Simulation summary

compound & symmetry & functional & density of states within about 0.4 eV of the Fermi level [states/eV per atom] & spin polarisation near the Fermi level [%] & largest spin moment on one atom [μB] \\
\hline
CoPt$_{3}$Ni$_{3}$ & #44 & DFT (PBEsol) & 1.319 & -47.01 & 1.921 \\